Calculated properties

| formula | symmetry | case | theory | remark | me* [m₀] |
|---|---|---|---|---|---|
| TlInF₃ | C2/m, No. 12 | - | HSE06 hybrid DFT | - | 0.48 |
| ordered Ga₀.₂Al₀.₈As | I4̄m2, No. 119 | - | vdW-DF3-opt2 | - | 0.12 |
| ordered Al₀.₇₅Ga₀.₂₅Sb₀.₂₅As₀.₇₅ | R3m, No. 160 | - | DFT (PBEsol) | - | 0.09 |
| LuS₂ | C2/m, No. 12 | - | r2SCAN meta-GGA | - | 0.40 |
| Li₂Ba₂SbBi | P6̄m2, No. 187 | - | r²SCAN+D4 | - | 0.36 |
| β-tellurium(I) iodide | - | 2D sheet, layer number N = 1 | revTPSS | - | 0.36 |
| CsSbF₄ (cesium tetrafluoroantimonate) | C2, No. 5 | - | mBEEF | - | 1.34 |
| CsRb4I5 | R-3m | - | DFT (PBEsol) | - | 0.33 |
| Mg₃ZnCd₂Se₃Te₃ | Cm, No. 8 | - | MS-B86bl | - | 0.14 |
| KNaPdSe₂ | Cmc2₁, No. 36 | - | HSE06 hybrid DFT | - | 0.57 |
| PdP₂S₆ | C2, No. 5 | 2D sheet, 2-layer-thick film | r2SCAN meta-GGA | doubtful | 0.73 |
| VSe2N3Cl2 | P-1 | - | rev-vdW-DF2 | doubtful | 2.93 |
| Hf₂SnS₆ | P3̄1m, No. 162 | 2D sheet, 3-layer-thick film | r²SCAN+D3(BJ) | - | 0.38 |
| ordered Sc₂Se₁.₅Te₀.₇₅S₀.₇₅ | P2/m, No. 10 | - | r²SCAN+D3(BJ) | doubtful | 0.58 |
| Fr₄OCl₂ | I4/mmm, No. 139 | - | N12 | - | 0.35 |
| CsHgTlCl₆ | P312, No. 149 | - | DFT (PBEsol) | - | 0.86 |